Computed values

With r2SCAN+rVV10, we obtain for CHKN2 in P212121 a mean on site force constant (K) of 41 N/m, a mean on site force constant (C) of 901 N/m, a mean on site force constant (N) of 565 N/m and a mean on site force constant (H) of 231 N/m. With DFT-r2SCAN, we obtain for green phase BaY2CuO5 (T/K = 300) a frequency below which heat is carried in 100 nm grains (50%) of 65 cm-1 and a frequency below which heat is carried in 100 nm grains (90%) of 249 cm-1. With r2SCAN+rVV10, we obtain for monoclinic Zn2Sn2As3P in C2 a mean on site force constant (Zn) of 105 N/m, a mean on site force constant (Sn) of 176 N/m, a mean on site force constant (As) of 160 N/m and a mean on site force constant (P) of 168 N/m. Calculations on orthorhombic Ba3PtSe2 in Immm with r2SCAN+rVV10 yield a rms displacement at 298 K (Ba, a) of 0.107 Å, a rms displacement at 298 K (Ba, b) of 0.111 Å, a rms displacement at 298 K (Ba, c) of 0.107 Å, a rms displacement at 298 K (Pt, a) of 0.120 Å, a rms displacement at 298 K (Pt, b) of 0.130 Å and a rms displacement at 298 K (Pt, c) of 0.117 Å.